second intermediate in the aqueous cleavage of the B-N bond of B(NH2)(OH)-NHB(NH2)2 (a cluster model of boron nitride) by water (helped by H3PO4), 3 further explicit waters, etchant at 1 mol/L, associative path; at this point: adduct; ωB97M-V/SMD//B3LYP-D4; WBI of the B–N bond to the leaving group: 0.80; IAO-derived charge of the boron center: 0.83 e; partial charge on the leaving nitrogen from intrinsic atomic orbital analysis: -0.84 e